{"formula": "tetragonal Hf2Ge", "sg": "I4/mcm, no. 140", "case": "+4.5% uniaxial strain along [100], other dimensions held", "xc": "HSE", "E_strain [meV per atom]": 28.73, "uniaxial stress (+ tensile, − compressive) [GPa]": 10.34}
{"formula": "monoclinic NbAs2", "sg": "C2/m, no. 12", "case": "+1% biaxial strain in the (001) plane", "xc": "r²SCAN", "E_strain [meV per atom]": 3.236, "average in-plane stress (tensile positive) [GPa]": 2.805}
{"formula": "r-BN", "sg": "R3m", "case": "-2% uniaxial strain along [11-20]", "xc": "r²SCAN+rVV10", "E_strain [meV per atom]": 10.25, "uniaxial stress (+ tensile, − compressive) [GPa]": -18.66}
{"formula": "tetragonal Ag5BrI4", "sg": "I4/mmm, no. 139", "case": "+2% biaxial strain in the (110) plane", "xc": "GFN1-xTB (tight binding)", "E_strain [meV per atom]": 6.564, "average in-plane stress (tensile positive) [GPa]": 1.753}
{"formula": "B2PAs", "sg": "I-42d", "case": "+0.8% biaxial strain in the (100) plane", "xc": "PET-OMAD-S (machine-learned potential)", "E_strain [meV per atom]": 1.576, "average in-plane stress (tensile positive) [GPa]": 2.400}
{"formula": "Si7C", "sg": "P-4m2", "case": "+1% biaxial strain in the (001) plane", "xc": "GFN1-xTB (tight binding)", "E_strain [meV per atom]": 1.827, "average in-plane stress (tensile positive) [GPa]": 1.608}
{"formula": "MgGeN2", "sg": "R-3m", "case": "-0.5% uniaxial strain along [11-20]", "xc": "PBEsol+D3", "E_strain [meV per atom]": 0.302, "uniaxial stress (+ tensile, − compressive) [GPa]": -2.076}
{"formula": "bcc Na", "case": "-2.25% biaxial strain in the (111) plane, other dimensions held", "xc": "MACE-MPA-0 (machine-learned potential)", "E_strain [meV per atom]": 2.240, "average in-plane stress (tensile positive) [GPa]": -0.458}
{"formula": "trigonal Hf2TaSe3Te3", "sg": "P3m1, no. 156", "case": "-4.5% biaxial strain in the (0001) plane", "xc": "rVV10", "E_strain [meV per atom]": 39.69, "average in-plane stress (tensile positive) [GPa]": -5.368}
{"formula": "orthorhombic SnSiGe2", "sg": "Pmm2, no. 25", "case": "-2.4% uniaxial strain along [100], other dimensions held", "xc": "HSE", "E_strain [meV per atom]": 6.518, "uniaxial stress (+ tensile, − compressive) [GPa]": -3.575}
{"formula": "orthorhombic PbTi2SnO6", "sg": "Amm2, no. 38", "case": "+3.6% biaxial strain in the (001) plane", "xc": "LDA", "E_strain [meV per atom]": 17.19, "average in-plane stress (tensile positive) [GPa]": 7.018}
{"formula": "monoclinic RbNaMgO2", "sg": "C2/c, no. 15", "case": "+3% biaxial strain in the (001) plane", "xc": "GGA-PBEsol", "E_strain [meV per atom]": 7.946, "average in-plane stress (tensile positive) [GPa]": 2.550}
{"formula": "AlN", "sg": "F-43m", "case": "-1.5% uniaxial strain along [111]", "xc": "SOGGA", "E_strain [meV per atom]": 3.115, "uniaxial stress (+ tensile, − compressive) [GPa]": -6.229}
{"formula": "triclinic CdGaAlSSe3", "sg": "P1, no. 1", "case": "-1% biaxial strain in the (001) plane", "xc": "TM", "E_strain [meV per atom]": 0.744, "average in-plane stress (tensile positive) [GPa]": -0.448}
{"formula": "rhombohedral InGaZnO4", "sg": "R3m, no. 160", "case": "-3% uniaxial strain along [11-20]", "xc": "GGA-PBEsol", "E_strain [meV per atom]": 5.436, "uniaxial stress (+ tensile, − compressive) [GPa]": -5.016}
{"formula": "orthorhombic Li3Sc3Ag3Al2Ga", "sg": "Imm2, no. 44", "case": "-0.5% biaxial strain in the (001) plane", "xc": "r²SCAN+D3(BJ)-ATM", "E_strain [meV per atom]": 0.304, "average in-plane stress (tensile positive) [GPa]": -0.593}
{"formula": "rhombohedral CdGaAsS", "sg": "R3m, no. 160", "case": "-2% biaxial strain in the (0001) plane", "xc": "GGA-PBEsol", "E_strain [meV per atom]": 8.912, "average in-plane stress (tensile positive) [GPa]": -2.692}
{"formula": "CdI2-type SiS2", "case": "-1.5% biaxial strain in the (0001) plane", "xc": "MACE-MPA-0+D3(BJ) (machine-learned potential)", "E_strain [meV per atom]": 8.141, "average in-plane stress (tensile positive) [GPa]": -4.991}
{"formula": "trigonal TeS2", "sg": "P-3m1, no. 164", "case": "+3% biaxial strain in the (0001) plane", "xc": "rev-vdW-DF2", "E_strain [meV per atom]": 13.32, "average in-plane stress (tensile positive) [GPa]": 2.804}
{"formula": "monoclinic NbP2", "sg": "C2/m, no. 12", "case": "+1.2% uniaxial strain along [010]", "xc": "r²SCAN+rVV10", "E_strain [meV per atom]": 1.790, "uniaxial stress (+ tensile, − compressive) [GPa]": 2.877}
{"formula": "orthorhombic Sc2InGaN4", "sg": "Cmmm, no. 65", "case": "+2.4% biaxial strain in the (100) plane", "xc": "r²SCAN", "E_strain [meV per atom]": 17.26, "average in-plane stress (tensile positive) [GPa]": 10.07}
{"formula": "monoclinic ZrSe3", "sg": "P2_1/m, no. 11", "case": "+2% uniaxial strain along [010]", "xc": "rVV10", "E_strain [meV per atom]": 3.224, "uniaxial stress (+ tensile, − compressive) [GPa]": 2.055}
{"formula": "CsCl-type RhIn", "sg": "Pm-3m", "case": "-1% biaxial strain in the (001) plane", "xc": "SevenNet-0 (machine-learned potential)", "E_strain [meV per atom]": 1.120, "average in-plane stress (tensile positive) [GPa]": -1.028}
{"formula": "monoclinic Cd2Sn2P3Sb", "sg": "C2, no. 5", "case": "+3% biaxial strain in the (010) plane", "xc": "PET-OMat-S (machine-learned potential)", "E_strain [meV per atom]": 10.40, "average in-plane stress (tensile positive) [GPa]": 1.841}